Computed values

With WC, we obtain for ordered Si0.5Sn0.5 [P63mc] (remark: doubtful: it includes the strain energy of another functional's geometry) a total energy with respect to the P3m1 structure of 0.75 meV atom⁻¹. With r²SCAN, we obtain for Co2Pt5Ni3 [C2/m] (+1.6% biaxial strain in (001), no Poisson relaxation) a DOS within ~0.2 eV of EF of 0.867 states/eV per atom, a spin polarisation of the electronic states near the Fermi level of -62.73 % and a largest local spin magnetic moment μ_spin of 2.196 μB. With PBEsol, we obtain for Fe9Co2Ni [P4/mmm] a magnetic moment of 2.21 Bohr magnetons per atom. Calculations on zinc aluminum selenide [R-3m] ((0001) in-plane biaxial strain of +1%) with r²SCAN+D4 yield a hole conductivity effective mass (directional harmonic mean) of 0.720 m_0. Calculations on Mn7Pd9 [I4/mmm] with r²SCAN yield a DOS within ~0.4 eV of EF of 0.266 states/eV per atom, a spin polarisation of the electronic states near the Fermi level of 12.02 % and a largest local spin magnetic moment μ_spin of 4.285 μB. With HSE06, we obtain for LaV2O6 [C2/m] a largest local spin magnetic moment μ_spin of 0.568 μB. Calculations on HfTiS2Se2 [P-3m1] ((0001) in-plane biaxial strain of +1%) with LDA yield a DOS within ~0.2 eV of EF of 0.252 states/eV per atom. With rev-vdW-DF2, we obtain for tin ditelluride [P63mc] ((0001) in-plane biaxial strain of -2%) (remark: doubtful: it relaxed to a cell whose proportions differ from the given one's by over 8%) a DOS within ~0.2 eV of EF of 0.573 states/eV per atom, an energy relative to the unstrained structure of 4.426 meV atom⁻¹ and a ⟨σ∥⟩ (tension positive) of -1.123 GPa.